DFT results

With r2SCAN+rVV10//rev-vdW-DF2, we obtain for the reaction Rh(EtCp)(chd)* → Rh(cyclo[C(CHCH3)CHCHCHCH])(chd)* + H* on Rh(211) precovered with 7.3 CO per nm² (1.78 nm² cell, chd: 1,3-cyclohexadiene) (remark: the same calculation in rev-vdW-DF2 missed its lab check on clean surfaces' barriers; the slab's lower magnetic state isn't used) an activation energy (Ea) relative to the adsorbed reactant state of 0.63 eV and a transition-state energy referenced to the vapor-phase reactant of -2.60 eV. Calculations on N on O's site (4.4 Å into the amorphous SiO2 from the electrode's outer plane; nearest its centre are N at 0.0 Å, Si at 1.7 Å and Si at 1.7 Å) in a stack of a-SiO₂ between two Ru(0001) contacts (1.1 extra O/nm²) with PBEsol on r2SCAN geometries (remark: atoms' shifts narrowly missed their lab check; one small model of the interface) yield a change in initial-state O 1s binding energy caused by the defect at one atom 4.0 Å from its centre of -0.62 eV and a change in initial-state Si 2p binding energy caused by the defect at one atom 4.1 Å from its centre of -0.56 eV. Calculations on an extra Ti atom in hydrogenated amorphous silicon nitride (SiN:H) with 20% H (mean over cells' lowest sites) with DFT-r2SCAN (remark: not checked against measurements; the glass is a bond-switching model) yield an E(+3/+2) - E_VBM of 0.47 eV, an E(+2/+1) - E_VBM of 0.83 eV and an E(+1/0) - E_VBM of 2.14 eV. Calculations on the aqueous equilibrium [Cr(CH3N5)(OH)(H2O)4]²⁺ + CH2N5⁻ ⇌ [Cr(CH3N5)2(OH)2(H2O)2]⁺ + H2O (ligand, in any protonation state: 5-aminotetrazolate) with r2SCAN-D4/SMD//B3LYP-D4 with no outer waters (remark: the same calculation in ωB97M-V/SMD missed its lab check; the method's mean absolute error on like measurements is 10.1 log units) yield a log10 of the complex formation constant at 25 °C of 10.9. Calculations on a Ga atom (bonded to 2 C and Cl, and to O of the surface) of intact adsorbed GaMe2Cl on α-cristobalite SiO₂(101) surface with 4.9 single silanol groups per nm² (surface coverage 0.61 nm⁻²) with r2SCAN ΔSCF on r2SCAN+rVV10 geometries (remark: its lab check passed, but had no case like this; its calibration, in a metal, may not carry over) yield a Ga 2p3/2 BE (vs. E_vac of the adsorbate-free surface, one-point calibration to experiment) of 1123.14 eV. With HSE06 (partly with r2SCAN force constants) + T-matrix and Boltzmann transport, we obtain for Hf on Al's site in alpha-Al2O3 [R-3c] (charge -1, no free-carrier scattering, 1e20 defects/cm³) (remark: the same calculation in r2SCAN missed its lab check on dopants that give free carriers; the defect's scattering is probably a little low) an average phonon-defect scattering rate at 2 THz of 7.2 ns⁻¹, an average phonon-defect scattering rate at 3 THz of 160 ns⁻¹, an average phonon-defect scattering rate at 4 THz of 490 ns⁻¹, an average phonon-defect scattering rate at 6 THz of 180 ns⁻¹, an average phonon-defect scattering rate at 8 THz of 200 ns⁻¹ and an average phonon-defect scattering rate at 12 THz of 210 ns⁻¹. With HSE06 on r2SCAN geometries, we obtain for an O atom (bonded to 4 Zn; 3.11 Å from the defect) at interstitial H (charge -1; as a hydroxyl; nearest metals Zn at 2.5 Å, Zn at 2.6 Å, Zn at 2.7 Å, Zn at 2.7 Å and In at 2.9 Å) in amorphous InZnO_x (In/Zn = 1/3) (remark: such values missed their lab check; a learned potential made the glass; it may ionize in a larger cell; metals trap two of the electrons, and in HSE06 such forms are almost never as stable as charge +1; includes a lasting rearrangement of the glass; the sign means little, as η is near 1) a nuclear quadrupole coupling constant C_Q of ¹⁷O of 2.47 MHz. Calculations on the Si-H bond of Si(OSiH₃)₃-H, a model cluster for native silicon oxide, oxidized by aqueous H₂SO₅ (3 more explicit waters, c(etchant) = 1 mol/L, etchant preassembled, oxidation in multiple steps) with ωB97M-V/SMD//B3LYP-D4 (remark: this method missed its lab check) yield a contribution of the gas-phase electronic energy to Δ‡G at T = 25 °C of 29.5 kJ mol⁻¹, a contribution of implicit solvation to the free energy of activation at 25 °C of 33.0 kJ mol⁻¹, a ΔZPE term of the free-energy barrier ΔG‡ at 25 °C of 3.5 kJ mol⁻¹, a thermal enthalpy correction to ΔG‡ (excluding ZPE) at 25 °C of -3.8 kJ mol⁻¹ and an entropic contribution (−TΔS‡) to the Gibbs free energy of activation at 25 °C of 64.6 kJ mol⁻¹. Calculations on Cr migration by the vacancy mechanism in MoP [P-6m2] (on Mo's site, paired with a vacancy of Mo) with DFT-r2SCAN yield a QB(Cr, TS) from Bader charge analysis of 0.91 e, a m_Cr at the TS of 1.52 μ_B, a V_rel (saddle point) of 1.1 Å³ and a shortest Cr–P separation in the transition-state geometry of 2.39 Å. Calculations on the reaction Co(CH₂CHCH₂)(CO)₃* + O* → Co(CH₂CHCH₂)(CO)₂* + CO₂* on the Co(0001) surface with RPBE//rev-vdW-DF2 (remark: this method puts whole depositions too far uphill; a ligand is bound by another atom than usual) yield a reaction energy with each species adsorbed separately of -0.06 eV. Calculations on the Cd_{Ga} defect in monoclinic Ga₂O₃ (ground-state configuration in each charge state) with DD-r2SCAN (remark: not checked against measurements) yield a V_rel (q = +1, EF = VBM) of 11.3 Å³ and a ΔV_rel (q = +1, EF = EC) of 18.5 Å³. Calculations on antipolar orthorhombic (Pbca) Hf₀.₂₅Zr₀.₇₅O₂ doped with 12.5 cat.% La, charge-compensated by oxygen vacancies on 3.12% of the O sites (no applied stress, one SQS realization with cell contents Zr₂₁Hf₇La₄O₆₂) with r2SCAN+rVV10 (remark: not checked against measurements) yield a shortest pseudocubic lattice parameter of 5.086 Å, a second-longest pseudocubic lattice parameter of 5.169 Å and a largest of the three pseudocubic cell lengths of 5.300 Å.